Computed values

Q: What does HSE06-D3(BJ) on r2SCAN+rVV10 geometries give for a 5-layer stack of WSe2 in AbA CaC BcB CaC AcA stacking (sites lettered from the bottom, anions in capitals) (remark: not checked against measurements)?
A: The potential step (top vacuum minus bottom vacuum) is 45.1 mV and the 2D sheet polarization normal to the plane (positive toward the top) is 0.399 pC/m.

Q: What does rev-vdW-DF2 give for the loss of one H atom from adsorbed CH2CH(CH)O to the Rh(211) surface, leaving CH2CH(C)O* and H* (remark: not checked against measurements)?
A: The reaction energy for separately adsorbed reactants and products is -0.44 eV.